Computed values

Within r²SCAN, rhombohedral Cs1 Li2 Sb1 (No. 166) is found to have a V/N of 32.5 Å³ per atom.
tetragonal Ag3 I4 Li1 (No. 121) (+2% biaxial strain in the (001) plane) was studied in PBEsol+D3, where its V/N equals 32.7 Å³ per atom.